* Ti4C2BiSb in P-6m2: DFT (r2SCAN) permittivity at 633 nm (ε1) -4.4, permittivity at 633 nm (ε2) 19